Calculated properties

| compound | space group | case | theory | absolute reflectance anisotropy between polarizations at 555 nm [points] |
|---|---|---|---|---|
| Ba4SrO4 | I4mm | - | DFT (r2SCAN) | 5 |
| monoclinic Hf2CaN3 | C2/m, no. 12 | - | DFT (r2SCAN) | 2 |
| Ge3Te2Cl6 | P-3 | wavelength: 555, thickness: 200 | r²SCAN+rVV10 | 2 |
| trigonal ZrHfCaN3 | P3m1, no. 156 | - | DFT (r2SCAN) | 11 |
| rhombohedral Zr10Al3N16 | R-3m, no. 166 | - | DFT (r2SCAN) | 2 |
| tetragonal Cs8Sb | I4/m, no. 87 | - | DFT (r2SCAN) | 11 |
| Cu3Zn2S5 | R3m | - | DFT (r2SCAN) | 2 |
| GeTeS2 | Pbcm | - | r²SCAN+rVV10 | 42 |
| cubic ThK6B48 | Pm-3m, no. 221 | - | DFT (r2SCAN) | 0 |
| rhombohedral SnBi2PbBa4O12 | R-3, no. 148 | - | DFT (r2SCAN) | 3 |
| cubic Bi12LaSr15Br4 | Im-3m, no. 229 | - | r²SCAN+rVV10 | 0 |
| KBaBi2O6 | Fm-3m | - | r²SCAN+rVV10 | 0 |
| rhombohedral ordered Zr0.75Ti0.25N | R-3m, no. 166 | - | DFT (r2SCAN) | 3 |
| cubic Hf4CuS8 | F-43m, no. 216 | - | r²SCAN+rVV10 | 0 |
| monoclinic Ti2HfSc5N8 | C2/m, no. 12 | - | DFT (r2SCAN) | 1 |
| trigonal TaTi3Mg8CO7N4 | P3m1, no. 156 | - | DFT (r2SCAN) | 1 |